Formula & Space group & Functional & Result \\
\hline
orthorhombic VTa$_{4}$C$_{5}$ & No. 71 & PET-OMat-S (machine-learned potential) & energy of formation -0.59 eV/atom \\
cubic MnTe$_{2}$ & No. 205 & DFT-LDA & calculated band gap 0.00 eV \\